Calculated properties

crystal  space group  system  theory  result
Sn₄S₇Se  R3m  (101̄0) biaxial strain, ε = -0.8%  DFT-LDA  length of lattice vector c 17.58 Å; density 4.764 g/cc; avg. NN distance rNN 2.561 Å; shortest bond length from S to its first coordination sphere 2.547 Å; maximum distance from S to its first-shell neighbors 2.570 Å; strain perpendicular to the (101̄0) plane 0.480 %
Mg₂SSe  P4̄m2  -  PBE+D3(BJ)  atomic volume 24 Å^3/atom